Simulation summary

Compound & Symmetry & Method & Remark & Result & observed \\
\hline
monoclinic HfGeSi4N8 & Pm, monoclinic & GGA-PBEsol & - & mass density 4.806 g/cm^3; mean distance to the closest neighbouring atom 1.761 Å; unit-cell edge length a 7.856 Å; lattice parameter b 3.009 Å; c-axis length 7.879 Å; angle between the a and c axes of the conventional cell 118.1 ° & - \\
monoclinic ZnNiSi2O6 & C2/c, monoclinic & GGA-PBE & - & mass density 4.088 g/cm^3; mean distance to the closest neighbouring atom 1.710 Å; unit-cell edge length a 9.831 Å; lattice parameter b 9.161 Å; c-axis length 5.346 Å; angle between the a and c axes of the conventional cell 111.2 ° & - \\
ReMoS3Se & P3m1 & PBE+D3(BJ) & - & mass density 7.240 g/cm^3; mean distance to the closest neighbouring atom 2.417 Å; unit-cell edge length a 3.134 Å; c-axis length 12.33 Å; average of the 6 shortest interatomic distances from the Re site 2.473 Å & - \\
rhombohedral BaSnF6 & R-3, rhombohedral & GGA-PBE & doubtful & mass density 3.326 g/cm^3; unit-cell edge length a 6.333 Å & - \\
Cs2AgAlCl6 & Fm-3m & GGA-PBEsol & - & mass density 3.957 g/cm^3; mean distance to the closest neighbouring atom 2.627 Å; unit-cell edge length a 10.10 Å; average of the 6 shortest interatomic distances from the Al site 2.346 Å & - \\
cubic HfS2 & Fm-3m, cubic & DFT-LDA & - & mass density 7.095 g/cm^3; mean distance to the closest neighbouring atom 2.642 Å; unit-cell edge length a 6.101 Å; average of the 4 shortest interatomic distances from the S site 2.642 Å & HfS2 (P-3m1): density = 6.03 g/cm³ \\
β-AgLi & Pm-3m, cubic & GGA-PBE & - & mass density 5.962 g/cm^3; mean distance to the closest neighbouring atom 2.749 Å; unit-cell edge length a 3.174 Å; average of the 8 shortest interatomic distances from the Li site 2.749 Å & density = 5.99 g/cm³ (CsCl type), a = 3.168 Å (CsCl type) \\
tetragonal ZnO & P4/nmm, tetragonal & rVV10 & - & mass density 4.901 g/cm^3; mean distance to the closest neighbouring atom 2.028 Å; unit-cell edge length a 4.004 Å; c-axis length 3.440 Å; average of the 4 shortest interatomic distances from the Zn site 2.028 Å & ZnO (zincite, P63mc): density = 5.68 g/cm³ (specific gravity) \\
BiGaPAs & Pmm2 & GGA-PBEsol & - & mass density 5.890 g/cm^3; mean distance to the closest neighbouring atom 2.500 Å; unit-cell edge length a 4.002 Å; lattice parameter b 4.216 Å; c-axis length 6.426 Å; average of the 4 shortest interatomic distances from the Bi site 2.807 Å & - \\
Ga3ScO6 & Cm & GGA-PBEsol & - & mass density 5.508 g/cm^3; mean distance to the closest neighbouring atom 1.922 Å; unit-cell edge length a 11.13 Å; lattice parameter b 3.050 Å; c-axis length 6.461 Å; angle between the a and c axes of the conventional cell 105.7 ° & - \\
monoclinic BaSO3 & P2_1/m, monoclinic & GGA-PBEsol & - & mass density 4.523 g/cm^3; mean distance to the closest neighbouring atom 1.787 Å; unit-cell edge length a 4.622 Å; lattice parameter b 5.461 Å; c-axis length 6.578 Å; angle between the a and c axes of the conventional cell 106.0 ° & density = 4.44 g/cm³ \\
ilmenite-type MgSnO3 & R-3, rhombohedral & GGA-PBEsol & - & mass density 5.588 g/cm^3; mean distance to the closest neighbouring atom 2.044 Å; unit-cell edge length a 5.280 Å; c-axis length 14.11 Å; average of the 6 shortest interatomic distances from the Mg site 2.128 Å & a = 5.234 Å (rhombohedral) \\
BiF3 & Fm-3m & GGA-PBE & - & mass density 9.135 g/cm^3; mean distance to the closest neighbouring atom 2.504 Å; unit-cell edge length a 5.783 Å; closest interatomic contact involving bismuth 2.504 Å & density = 8.3 g/cm³ (cubic, 298 K), a = 5.853 Å (cubic) \\
tetragonal ZnGeAl & P4mm, tetragonal & GGA-PBEsol & - & mass density 5.263 g/cm^3; mean distance to the closest neighbouring atom 2.660 Å; unit-cell edge length a 2.828 Å; c-axis length 6.510 Å; average of the 9 shortest interatomic distances from the Ge site 2.812 Å & - \\
rhombohedral CdZnSeTe & R3m, rhombohedral & GGA-PBE & - & mass density 5.368 g/cm^3; mean distance to the closest neighbouring atom 2.638 Å; unit-cell edge length a 4.359 Å; c-axis length 21.68 Å; average of the 4 shortest interatomic distances from the Cd site 2.759 Å & - \\
orthorhombic RuIrAg2Al5 & Pmm2, orthorhombic & GGA-PBEsol & - & mass density 6.614 g/cm^3; mean distance to the closest neighbouring atom 2.525 Å; unit-cell edge length a 4.207 Å; lattice parameter b 4.291 Å; c-axis length 8.955 Å; mean first-shell distance at the Ag site 2.681 Å & - \\